Calculated properties

Cs3AgAu3 (space group Cmcm) / r²SCAN / intermediate principal plasma energy normalized to the largest 0.54 / total solar absorptance of a smooth, flat surface 60 % / plasmonic quality factor −ε_1/ε_2 at 1064 nm 0.31 / reflectance (1064 nm) 48 % / variation of reflectance R with polarisation at 1064 nm 43 points
MgNb2Be2Ge2 (magnesium niobium beryllium germanide) (space group Immm, no. 71) / GGA-PBEsol / computed electronic band gap 0.00 eV
CsBaYWO6 (space group F-43m, no. 216) / HSE / computed electronic band gap 3.92 eV
AlNb3O6 (aluminum niobium oxide) (space group P6_322, no. 182), temperature: 300 / HSE / largest principal value of the lattice thermal conductivity tensor at 300 K (HSE06, phonon BTE) 28.30 W/m-K / direction-averaged LTC in the isotopically pure limit at 300 K (phonon BTE at the HSE06 level) 23.10 W/m-K / τ_4ph⁻¹/τ_tot⁻¹ for heat-carrying phonons at T = 300 K (HSE06, Boltzmann equation) 1.8 % / phonon MFP at 50% of cumulative κ_L at 300 K from the HSE06 Boltzmann transport equation 44.9 nm / HSE06 lattice thermal conductivity in the a direction at 300 K from the phonon BTE 28.30 W/m-K / lattice thermal conductivity along the b axis at 300 K from the Boltzmann transport equation with HSE06 28.30 W/m-K